Calculated properties

gallium(III) nitride, substitutional Ge on the Ga site complexed with substitutional Cd on the Ga site, charge +1, spin 1/2, about C1 symmetry, nucleus: Ga with 4 N at 1.93 to 1.95 Å, 1.95 Å from the atom with the most spin, the lower in isotropic coupling's size of 2 such; DD-PBE0 on HSE06 geometries; e²qQ/h for ⁶⁹Ga: 14.1 MHz; N↑ − N↓ in the atom's Voronoi cell: -0.006 electrons
β-gallia, substitutional Be on the Ga site, charge 0, spin 1/2, on the Ga site with 4 O at a mean 1.84 Å, about Cs symmetry, nucleus: Ga with 4 O at 1.82 to 1.86 Å, 3.24 Å from the atom with the most spin; DFT-HSE06; e²qQ/h for ⁶⁹Ga: -16.1 MHz; η$_{Q}$: 0.61; N↑ − N↓ in the atom's Voronoi cell: -0.001 electrons